DFT results

adlayer of PtCp on Pt(111), cell cross-section 1.69 nm^2 by rev-vdW-DF2 -> Φ(θ = 3.5 nm⁻²) 4.15 eV, q_Bader per adsorbate (average, 3.5 nm⁻²) 0.08 e, Φ(θ = 4.1 nm⁻²) 4.06 eV, q_Bader per adsorbate (average, 4.1 nm⁻²) 0.06 e, Φ(θ = 4.7 nm⁻²) 4.36 eV, q_Bader per adsorbate (average, 4.7 nm⁻²) 0.03 e
O adsorbed on clean Pd(111), coverage 7.6 nm⁻², 0.79 nm^2 surface supercell by r²SCAN+rVV10 (remark: a rebuilt layer, which a real surface needn't reach; its electronic state is in doubt; r2SCAN+rVV10's magnetism here may be an artefact; this method missed its lab check on level shifts) -> WF 6.11 eV, modification-induced work function change, ΔΦ 0.85 eV
TiN(100) + 8.4 I/nm² (adsorbed on the bare surface), 0.71 nm^2 surface supercell by r²SCAN+rVV10 -> WF 5.04 eV, modification-induced work function change, ΔΦ 2.23 eV
adlayer of atomic Si on Al/Cu-terminated θ-CuAl2(101), cell cross-section 1.41 nm^2 by rev-vdW-DF2 -> Φ(θ = 0.7 nm⁻²) 4.56 eV, q_Bader per adsorbate (average, 0.7 nm⁻²) -1.30 e, Φ(θ = 4.3 nm⁻²) 4.41 eV, q_Bader per adsorbate (average, 4.3 nm⁻²) -1.41 e
F adsorbed on clean W(100), coverage 10.0 nm⁻², 0.80 nm^2 surface supercell by rev-vdW-DF2//r²SCAN+rVV10 (remark: r2SCAN+rVV10 missed its lab check on level shifts; r2SCAN+rVV10's magnetism here may be an artefact) -> WF 6.93 eV, modification-induced work function change, ΔΦ 2.36 eV
HfN (space group Fm-3m), freestanding [100]-oriented nanowire, 1.02 nm in diameter,, 32 atoms per unit cell, composition Hf16N16 by RPBE on rescaled r²SCAN geometries (remark: this method missed its lab check on elements' work functions) -> Φ 2.39 eV
Cu3Al (space group Pmmn), freestanding [001]-oriented nanowire, 0.98 nm in diameter,, stoichiometry Al7Cu21, 28 atoms per cell along the wire, b longer than a by DFT (r2SCAN) (remark: this method missed its lab check on elements' work functions) -> Φ 4.49 eV
RhSi (space group Pnma), freestanding [001]-oriented nanowire, 0.84 nm in diameter,, 26 atoms per unit cell, composition Rh13Si13 by RPBE on rescaled r²SCAN geometries (remark: this method missed its lab check on elements' work functions; partly reconstructed from the ideal cut) -> Φ 4.51 eV
initially bare Nb(110), after adsorbing 13.0 I per nm², 0.92 nm² cell by r²SCAN+rVV10 (remark: a rebuilt layer, which a real surface needn't reach; this method missed its lab check on level shifts) -> WF 4.92 eV, modification-induced work function change, ΔΦ 0.23 eV
TaAs (space group I41md), freestanding [100]-oriented nanowire, 1.86 nm in diameter,, 54 atoms per unit cell, composition Ta27As27 by PBEsol on rescaled r²SCAN geometries (remark: this method missed its lab check on elements' work functions; partly reconstructed from the ideal cut) -> Φ 4.24 eV
S adsorbed on clean Cu(100), coverage 15.8 nm⁻², 1.01 nm^2 surface supercell by rev-vdW-DF2//r²SCAN+rVV10 (remark: a rebuilt layer, which a real surface needn't reach; r2SCAN+rVV10 missed its lab check on level shifts) -> WF 5.59 eV, modification-induced work function change, ΔΦ 0.83 eV
Cl adsorbed on clean Rh(100), coverage 0.9 nm⁻², 1.15 nm^2 surface supercell by rev-vdW-DF2//r²SCAN+rVV10 (remark: r2SCAN+rVV10 missed its lab check on level shifts) -> WF 5.31 eV, modification-induced work function change, ΔΦ -0.07 eV
an adlayer of EtCp on Al-terminated NiAl(100), 1.49 nm² cell by rev-vdW-DF2 -> Φ(θ = 0.7 nm⁻²) 3.85 eV, q_Bader per adsorbate (average, 0.7 nm⁻²) -2.07 e, Φ(θ = 1.3 nm⁻²) 3.53 eV, q_Bader per adsorbate (average, 1.3 nm⁻²) -2.08 e, Φ(θ = 2.0 nm⁻²) 3.37 eV, q_Bader per adsorbate (average, 2.0 nm⁻²) -2.09 e
TaC (space group Fm-3m), free-standing 2.97 nm thick (111) film, 23 atomic layers, both faces Ta-terminated by RPBE on rescaled r²SCAN geometries (remark: this method missed its lab check on elements' work functions) -> Φ 4.61 eV
one Re atom on free-standing graphene bearing a double vacancy with 4 rim substitutions alternating between N and O, adsorbed state, 70-atom supercell of the sheet by r²SCAN+rVV10 -> work function on the side with the atom 4.15 eV
Al3Hf (space group I4/mmm), free-standing 0.48 nm diameter [110] nanowire, D022 structure, 6 atoms per repeat, as Al4Hf2 by RPBE on rescaled r²SCAN geometries (remark: this method missed its lab check on elements' work functions; partly reconstructed from the ideal cut) -> Φ 3.96 eV
TaSi2 (space group P6222), freestanding [10-10]-oriented nanowire, 0.97 nm in diameter,, 42 atoms per unit cell, composition Ta14Si28 by DFT (r2SCAN) (remark: this method missed its lab check on elements' work functions; partly reconstructed from the ideal cut) -> Φ 4.38 eV
NbP (space group I41md), free-standing 1.09 nm thick (112) film, 10 atomic layers, unlike faces with the top one Nb-terminated, with 3.4 F atoms/nm² adsorbed in an ordered layer on the top face by RPBE on rescaled r²SCAN geometries (remark: this method missed its lab check on elements' work functions) -> WF (avg. of top and bottom faces) 4.30 eV
Ti (space group P63/mmc), freestanding 0.51-nm-thick (10-10)-oriented thin film, atomic layers: 4, termination: Ti (both surfaces), as-cut outer layer spacing: 0.85 Å by PBEsol on rescaled r²SCAN geometries (remark: this method missed its lab check on elements' work functions) -> Φ 3.89 eV
N adsorbed on clean Mo(211), coverage 16.5 nm⁻², 0.97 nm^2 surface supercell by RPBE//r²SCAN+rVV10 (remark: a rebuilt layer, which a real surface needn't reach; its electronic state is in doubt; r2SCAN+rVV10 missed its lab check on level shifts; r2SCAN+rVV10's magnetism here may be an artefact) -> WF 4.48 eV, modification-induced work function change, ΔΦ 0.55 eV
Al-terminated Ni2Al3(10-11) with an adlayer of P atoms, cell cross-section 1.21 nm^2 by rev-vdW-DF2 -> Φ(θ = 5.0 nm⁻²) 5.08 eV, q_Bader per adsorbate (average, 5.0 nm⁻²) -1.90 e, Φ(θ = 6.6 nm⁻²) 5.26 eV, q_Bader per adsorbate (average, 6.6 nm⁻²) -1.66 e, Φ(θ = 8.3 nm⁻²) 5.18 eV, q_Bader per adsorbate (average, 8.3 nm⁻²) -1.41 e
RhAl (space group Pm-3m), freestanding 0.43-nm-thick (111)-oriented thin film, atomic layers: 5, termination: Al on both faces by PBEsol on rescaled r²SCAN geometries (remark: this method missed its lab check on elements' work functions) -> Φ 4.59 eV
ScAl (space group Pm-3m), freestanding [111]-oriented nanowire, 1.26 nm in diameter,, 38 atoms per unit cell, composition Al19Sc19 by RPBE on rescaled r²SCAN geometries (remark: this method missed its lab check on elements' work functions; partly reconstructed from the ideal cut) -> Φ 3.38 eV
Pt2Si (space group I4/mmm), free-standing 1.83 nm thick (112) film, 9 atomic layers by DFT (r2SCAN) (remark: this method missed its lab check on elements' work functions) -> Φ 5.27 eV
C54-type TiSi2(001), clean and reconstructed, after O adsorption at 7.7 nm⁻², 1.57 nm^2 surface supercell by RPBE//r²SCAN+rVV10 (remark: a rebuilt layer, which a real surface needn't reach) -> WF 4.61 eV, modification-induced work function change, ΔΦ 0.31 eV
Ni (space group Fm-3m), freestanding 0.52-nm-thick (100)-oriented thin film, thickness of 3 atomic planes by RPBE on rescaled PBEsol geometries (remark: this method missed its lab check on elements' work functions) -> Φ 4.67 eV
AuAl2 (space group Fm-3m), free-standing 2.9 nm thick (100) film, 19 atomic layers, both faces Al-terminated by RPBE on rescaled r²SCAN geometries (remark: this method missed its lab check on elements' work functions) -> Φ 4.20 eV
WSi2 (space group I4/mmm), freestanding 2.95-nm-thick (110)-oriented thin film, thickness of 13 atomic planes by PBEsol on rescaled r²SCAN geometries (remark: this method missed its lab check on elements' work functions) -> Φ 4.38 eV
Os2Al3 (space group I4/mmm), free-standing 1.32 nm thick (110) film, 6 atomic layers by PBEsol on rescaled r²SCAN geometries (remark: this method missed its lab check on elements' work functions) -> Φ 4.92 eV
PdSi (space group Pnma), freestanding 1.68-nm-thick (100)-oriented thin film, 24-atomic-layer slab, Si-terminated on both sides, unrelaxed spacing of 0.97 Å to the subsurface Pd layer by PBEsol on rescaled r²SCAN geometries (remark: this method missed its lab check on elements' work functions) -> Φ 4.99 eV
RuAl (space group Pm-3m), freestanding 1.12-nm-thick (111)-oriented thin film, 13 atomic planes, Al termination on each side, ordered O adsorption on the top surface at 6.5 atoms nm⁻² by PBEsol on rescaled r²SCAN geometries (remark: this method missed its lab check on elements' work functions) -> WF (avg. of top and bottom faces) 5.13 eV
O adsorbed on clean Au(111), coverage 13.7 nm⁻², 0.87 nm^2 surface supercell by rev-vdW-DF2//r²SCAN+rVV10 (remark: a rebuilt layer, which a real surface needn't reach; r2SCAN+rVV10 missed its lab check on level shifts) -> WF 6.35 eV, modification-induced work function change, ΔΦ 0.90 eV